[HSE06] MgY₃O (R3̄m, #166), point defect Cd_Mg, 1 of 7 replaced: substitution energy = -0.72 eV
[r2SCAN+D3(BJ)-ATM] K₂YBiS₄ (P2/m, #10), point defect Yᵢ⁰, 32 atoms per supercell: calculated widest gap near the Fermi level = 1.203 eV, calculated gap between filled and empty levels = 0.666 eV
[HSE06] Ba₂TiS₃Se (Immm, #71), (010) face, 9.8 Å thin film: ionization potential = 4.84 eV
[r2SCAN+D3(BJ)] C54 titanium disilicide (Fddd, #70): density of states within about 0.2 eV of the Fermi level = 0.338 states/eV per atom
[MACE-MPA-0 (machine-learned potential)] clinopyroxene CaFeGe₂O₆: bulk modulus = 94 GPa
[r2SCAN] Pd₂AgSe₄ (Fd3̄m, #227), point defect V_Se⁰, 56 atoms per supercell: density of states within about 0.4 eV of the Fermi level = 0.464 states/eV per atom
[r2SCAN] Sr2CaAg3 (P-3m1), (11-20) surface, 8.0 Å film: mean distance to the nearest neighbour = 3.158 Å, distance between the film's outermost nuclei = 5.754 Å, shortest distance between two atoms = 3.004 Å
[r2SCAN] Fe (Fm-3m), Li substituting for Fe, 1 in 27 (remark: doubtful: the cells may be in different spin or electronic states, so their differences needn't come from the stated change): net spin moment of the cell = 68.82 μB